Calculated properties

unsupported 5-cation-layer Hf0.5Zr0.5O2 (111) slab cleaved from the monoclinic P21/c phase, Hf and Zr in alternate planes, with 1 NH3 taken up on each face per 49 Å² cell by r2SCAN+rVV10 (remark: not checked against measurements) => surface stress along the cell's 7.29 Å edge (positive if tensile) 4.38 N/m, surface stress perpendicular to the cell's 7.29 Å edge (positive if tensile) 1.60 N/m, magnitude of the shear surface stress along the cell's 7.29 Å edge 1.13 N/m